Calculated properties

r2SCAN molecular dynamics predicts that the recoil ejection of TiF from the surface of initially bare TiN(100), then modified (added F: 5.6 per nm²) (kick along the outward normal to the group TiF as a whole, which has 5 Ti-N bonds to the surface and whose Ti lies 1.79 Å below the highest atom, 0.71 nm² cell at 0 K, one trajectory after a recoil of 8.993 eV) has a TiF kinetic energy perpendicular to the surface at 10.15 fs of 8.25 eV, a TiF kinetic energy perpendicular to the surface at 21.66 fs of 6.32 eV, a TiF kinetic energy perpendicular to the surface at 34.67 fs of 4.08 eV, a TiF kinetic energy perpendicular to the surface at 50.7 fs of 2.55 eV, a TiF kinetic energy perpendicular to the surface at 70.35 fs of 1.81 eV and a TiF kinetic energy perpendicular to the surface at 95.61 fs of 1.41 eV.